Computed values

DFT (r2SCAN) predicts that Ca4ZrTi3O12 (R3) has an E_f of -3.46 eV atom⁻¹. rev-vdW-DF2 predicts that KCu2As2 (I4/mmm) has an E_f of -0.23 eV atom⁻¹. HSE06+D3 gives alpha-TiNI (#59) an E_f of -1.30 eV atom⁻¹. DFT (r2SCAN) predicts that NaHfZr2N4 (#65) has an E_f of -1.69 eV atom⁻¹. DFT (r2SCAN) predicts that NaTaW2S6 (#189) has an E_f of -1.14 eV atom⁻¹. DFT (r2SCAN) predicts that Sr3TbHg3Tl (#166) has an E_f of -0.55 eV atom⁻¹. DFT (r2SCAN) gives Y2Th5O13 (#160) an E_f of -4.05 eV atom⁻¹. r2SCAN+rVV10 predicts that cubic CsK2Sb has an E_f of -0.59 eV atom⁻¹.